First-principles data

[LAK] orthorhombic PbBiFeTiO6 [Imm2], -1% biaxial strain in the (100) plane: maximum local spin moment = 4.059 μ_B